Q: What does DFT (r2SCAN) give for an excess sulfur atom in a-Ta$_{36}$Si$_{14}$N$_{50}$ (mean over sampled cells, zero-point vibrations neglected) (remark: not checked against measurements; a cell of the glass isn't fully settled; the settled glass's own saddles weren't calculated, which makes the barrier unsure; leaves out a cell with no converged saddle; for H in metallic glasses such barriers are mostly above the measured ones; a learned potential made the glass)?
A: The activation energy of permeation (per atom, from triplet S2 gas) is 2.45 eV.

Task: estimate the PBEsol on rescaled r2SCAN geometries result for an excess fluorine atom in a-Al$_{60}$Ti$_{40}$ (single-cell result, rate-determining transition state of the easiest path percolating through the periodic cell, local environment Al 1.91, Al 1.99, Ti 2.09 Å, without zero-point energy) (remark: not checked against measurements; for H in metallic glasses such barriers are mostly above the measured ones; a learned potential made the glass).
Answer: activation energy of permeation (per atom, from F2 gas) -2.06 eV and activation energy of diffusion 1.47 eV

Q: What does DFT (r2SCAN) give for an excess nitrogen atom in a-Ti$_{35}$Si$_{22}$N$_{43}$ (mean over sampled cells, zero-point vibrations neglected) (remark: not checked against measurements; exchange with the host's own atoms wasn't searched, and may be easier; for H in metallic glasses such barriers are mostly above the measured ones; a learned potential made the glass)?
A: The activation energy of permeation (per atom, from N2 gas) is 0.46 eV.

Q: What does PBEsol on rescaled r2SCAN geometries give for an extra C atom in amorphous W64B20N16 (in one cell, at the highest saddle of the easiest endless path, with nearby atoms B 1.68, W 2.02, W 2.08, W 2.22, W 2.35 Å away, without zero-point energy) (remark: not checked against measurements; for H in metallic glasses such barriers are mostly above the measured ones; a learned potential made the glass)?
A: The activation energy of permeation (per atom, from diamond) is 2.43 eV.

Q: What does DFT (r2SCAN) give for an excess carbon atom in a-Ta$_{75}$Si$_{25}$ (in one cell, at the highest saddle of the easiest endless path, with nearby atoms Si 1.95, Ta 2.04, Ta 2.06, Ta 2.16, Ta 2.46 Å away, without zero-point energy) (remark: not checked against measurements; for H in metallic glasses such barriers are mostly above the measured ones; a learned potential made the glass)?
A: The activation energy of permeation (per atom, from diamond) is 1.20 eV and the activation energy of diffusion is 2.77 eV.